DFT results

We ran MS0 on the PtNi2Si3(11-20) surface (R3m) (7.4 Å thick layer) and found that its computed band gap is 0.00 eV.
Experimentally, TaGe0.5Si1.5 (alloy) has a band gap of 0 eV (metallic, no gap). When Ta2Si3Ge (Amm2) is calculated with DFT-HSE06, the computed band gap is 0.00 eV.
We ran DFT-HSE06 on the (11-20) surface of PtPd (P-6m2) (4.1 Å film) and found that its computed band gap is 0.00 eV.
We ran rMS-RPBEl on the (100) surface of YTi2Al4 (I4/mmm) (6.8 Å film) and found that its computed band gap is 0.00 eV.
When the Hf3PTe3(010) surface (P21/m) (5.7 Å thick layer) is calculated with DFT-r2SCAN, the computed band gap is 0.00 eV.
We ran optB88-vdW on a 2D sheet of Ti2PS2 (R-3m) (1L nanosheet) and found that its computed band gap is 0.00 eV.
We ran DFT-HSE06 on the AuAg4In(100) surface (C2/m) (8.7 Å thick layer) and found that its computed band gap is 0.00 eV.
When the LiRuO3(001) surface (Pnma) (10.0 Å thick layer) is calculated with HISS (remark: doubtful), the computed band gap is 1.00 eV.
When Cr3Mo3Ge2 (R32) is calculated with TPSS, the computed band gap is 0.00 eV.
We ran HSEsol on Sc4N2Se3 (C2/m) and found that its computed band gap is 2.20 eV.
We ran DFT-HSE06 on Cs3RbPt2Bi4 (Amm2) and found that its computed band gap is 0.95 eV.
We ran DFT-HSE06 on a (100) thin film of LaRhPdSbAs (about 9 Å thick, orientation given in the ordered crystal's axes, with iridium in place of the outermost rhodium) and found that its computed band gap is 0.00 eV.
We ran HSE06+D3 on a 2D sheet of LaOAt (P4/nmm) (1L nanosheet) and found that its computed band gap is 4.37 eV.
When the CdHgOSe(100) surface (Pca21) (13.4 Å thick layer) is calculated with HSE12s+SOC, the computed band gap is 0.91 eV.
We ran HISS on the V2RhPt3(110) surface (Pmm2) (4.4 Å thick layer) and found that its computed band gap is 0.00 eV.
When Ga5N2P3 (Imm2) is calculated with r2SCAN+D3(BJ), the computed band gap is 0.44 eV.